Pb6Se3STe2 (C2) | GGA-PBEsol | ΔH_mix relative to Pb3S2Te (Immm) and Pb3Se2Te (Immm): 1.078 meV/atom
Pb3SeSTe (C2/c) | HSE | ΔH_mix relative to Pb3S2Te (Immm) and Pb3Se2Te (Immm): 2.416 meV/atom
Pb6SeS3Te2 (C2) | GGA-PBEsol | ΔH_mix relative to Pb3S2Te (Immm) and Pb3Se2Te (Immm): 1.130 meV/atom